Calculated properties

According to GGA-PBEsol, Ir$_4$Sb$_4$Se$_3$S in R3, #146 has an E$_{form}$ of -0.48 eV/atom. At the PET-MAD-S 1.6 (machine-learned potential) level, InAl$_3$BiAs$_3$ (indium aluminum bismuth arsenide) in Pm, #6 shows an E$_{form}$ of -0.37 eV/atom. At the HSE level, CsKZn2P2 in P-3m1 shows a computed energy band gap of 1.32 eV. According to N12-SX, the Ta-Rh-Pt compound TaRhPt$_2$ in P4/mmm, #123 has a computed energy band gap of 0.00 eV. At the GGA-PBEsol level, Zn$_4$S$_2$SeTe in Pm, #6 shows an E$_{form}$ of -0.64 eV/atom. According to r²SCAN, Hg$_2$SnGeP$_4$ in I$\bar{4}$, #82 (in the Hg$_2$SnSiP$_4$ lattice) has an average nearest-neighbor distance ⟨d$_{NN}$⟩ of 2.400 Å and a mean distance between the germanium site and the 4 closest atoms of 2.324 Å. According to r²SCAN, Cu2MnSiS3Te in Cm (remark: not the ground state) has a net spin moment of 0.62 μB/atom. According to DSH+SOC, YWN$_3$ (yttrium tungsten nitride) in R3c, #161 (under 5 GPa pressure) has a computed energy band gap of 2.28 eV. According to PET-OMAD-S (machine-learned potential), Ga$_2$Al$_4$P$_3$As$_3$ in P3m1, #156 has a mean atomic volume of 21.6 Å^3/atom. At the r²SCAN level, Ba$_2$LaNbO$_6$ (barium lanthanum niobium oxide) in R$\bar{3}$, #148 ((0001) biaxial strain, ε = -1.6%) shows a computed energy band gap of 3.73 eV. At the LAK level, Sn$_3$MgO$_4$ (tin magnesium oxide) in Amm2, #38 (remark: doubtful: it includes the strain energy of another functional's geometry) shows an E$_{form}$ of -1.71 eV/atom. At the LDA level, LiAg2NbSe2S2 in P2 (remark: doubtful) shows an effective mass of electrons of 1.03 m_0.